Simulation summary

Compound & Space group & System & Functional & Result \\
\hline
MgTaN2 & P63/mmc & - & r2SCAN meta-GGA & bulk modulus 241 GPa \\
AlSF & I$\bar{4}$m2 & - & DD-r²SCANH & theoretical band gap 5.03 eV \\
Bi3(TeO6)(BO3) & P63 & - & HSE06 hybrid DFT & net magnetic moment 0.00 μB/atom \\
Mg$_3$CdPo$_4$ & P$\bar{3}$m1 & - & HSE06 hybrid DFT & theoretical least direct gap 0.57 eV \\
silver thioarsenate (Ag$_3$AsS$_4$) & Pmn2$_1$ & - & r²SCANh & theoretical band gap 1.56 eV \\
Bi$_4$Te$_3$S$_3$ & R3m & - & Boltzmann equation in r²SCAN+rVV10 & share of the lattice thermal conductivity that is tunnelling between modes at 300 K by the Boltzmann equation in r2SCAN 12.22 %; mean width of the phonons, as a share of their frequency, at 300 K by the Boltzmann equation in r2SCAN 4.32 %; mean lattice thermal conductivity at 300 K by the Boltzmann equation in r2SCAN 1.60 W/(m K) \\
titanium tin oxide (Ti$_2$Sn$_3$O$_{10}$) & Pca2$_1$ & - & HSE06, on the structure from r²SCAN, of the electrons alone, at long wavelengths & birefringence in HSE06 0.010; refractive index in HSE06 2.126 \\
MgNi$_4$Cd$_2$Sn intermetallic & P4/mmm & - & DFT (PBEsol) & shear modulus 40 GPa; Young's modulus 109 GPa \\
calcium palladium oxide (CaPd$_3$O$_6$) & Cmmm & - & r2SCAN meta-GGA & shear modulus 69 GPa; Young's modulus 184 GPa \\
Ca$_2$Cu$_3$Zn$_8$Al$_6$ intermetallic & P$\bar{1}$ & (001) surface & r2SCAN meta-GGA & work function 3.94 eV \\
thallium copper oxide (TlCuO) & C2/c & - & r²SCANh & theoretical band gap 1.39 eV \\
C$_{16}$H$_{20}$B$_2$N$_2$ & P2$_1$/c & - & r²SCAN+D4 & bulk modulus 14 GPa \\